r²SCAN predicts that scheelite-type F4SrZn has an elastic constant (C16) of -13.0 GPa.
r2SCAN+U gives alpha-FeO4S in Cmcm an elastic constant (C11) of 180 GPa, an elastic constant (C12) of 57.4 GPa, an elastic constant (C13) of 66.9 GPa, an elastic constant (C22) of 117 GPa, an elastic constant (C23) of 37.0 GPa and an elastic constant (C33) of 86.9 GPa.